We ran RPBE on ReRu (P3m1) (remark: doubtful: it includes the strain energy of another functional's geometry) and found that its ΔHf is -0.03 eV per atom. We ran GGA-PBEsol on Zn2Sn3O5 (I4/mmm) (remark: without LO-TO splitting) and found that its top zone-centre optical mode is 558 cm-1. When SnTiSr2O6 (Pmm2) (at 7.5 GPa) is calculated with GGA-PBEsol (remark: doubtful), the orientationally averaged effective hole mass (harmonic average) is 1.076 m_e. When Al2InSc2N5 (R-3m) is calculated with r²SCAN, the orientationally averaged effective hole mass (harmonic average) is 0.642 m_e. We ran GGA-PBE on Sn3NiNa2 (P6_3/mmc) and found that its maximum site-projected spin moment is 0.000 μ_B. When Ag2Au5 (R-3m) (-0.75% biaxial strain in the (0001) plane) is calculated with r2SCAN+rVV10, the density of states N(E) averaged over approximately EF ± 0.2 eV is 0.266 states/eV per atom. When a nanosheet of Ga2Sb2S3Te3 is calculated with SCAN (remark: doubtful), the ionization potential (IP) is 5.15 eV. We ran CHGNet 0.3.0 (machine-learned potential) on InCa3 (Fm-3m) (+0.75% biaxial strain in the (111) plane) and found that its average volume per atom is 32.7 Å³ per atom.